Calculated properties

monoclinic V₄SrO₈ in C2/m, #12 / r2SCAN+U / calculated smallest direct band-gap energy E_g,dir: 0.57 eV
tetragonal BeZn₂HgTe₄ in P-4m2, #115 / r2SCAN+rVV10 / calculated smallest direct band-gap energy E_g,dir: 1.33 eV